Simulation summary

W(110) (bare) versus SiOCH, represented by methylated amorphous SiO2 with 2.8 Si–CH3 and 1.4 OH per nm², initial uptake of pentakis(dimethylamido)tantalum after the inhibitor acetylacetone (enol) (100 Pa; a layer with a one-molecule gap in each cell wherever it stays), p_precursor = 10 Pa by transition-state theory on optB88-vdW//r2SCAN+rVV10 (no better than guessing on published processes) (remark: r2SCAN+rVV10 missed its lab check on sticking probabilities; first steps on ideal surfaces, not a film's selectivity; one patch of a glass that a learned potential made; the limits are for a further step that takes 1 s or no time; the slab may have a lower form; this approach missed its lab check on selectivity; uptake on W(110) is rough) → lower limit of log10 of the uptake rate on W(110) over that on SiOCH (350 °C) -13.7, upper limit of log10 of the uptake rate on W(110) over that on SiOCH (350 °C) -12.2